{"formula": "ordered InSe0.5S0.5", "sg": "Pm", "case": "-3% uniaxial strain along [100], other dimensions held", "xc": "PBE+D3(BJ)", "strain-induced change in total energy [meV per atom]": 5.663, "uniaxial stress (tension positive) [GPa]": -2.179}
{"formula": "CoNiCu", "sg": "P3m1", "case": "-1.5% biaxial strain in the (10-10) plane", "xc": "EAM (force field)", "strain-induced change in total energy [meV per atom]": 4.764, "mean in-plane stress σ∥ (positive = tensile) [GPa]": -4.613}
{"formula": "Pt3PdGe2Si2", "sg": "Pm", "case": "+3% biaxial strain in the (001) plane", "xc": "SevenNet-0 (machine-learned potential)", "strain-induced change in total energy [meV per atom]": 7.597, "mean in-plane stress σ∥ (positive = tensile) [GPa]": 2.323}
{"formula": "NaLi2Sc3N3Cl3", "sg": "Cm", "case": "+1.2% biaxial strain in the (010) plane", "xc": "DFT (PBEsol)", "strain-induced change in total energy [meV per atom]": 1.715, "mean in-plane stress σ∥ (positive = tensile) [GPa]": 1.526}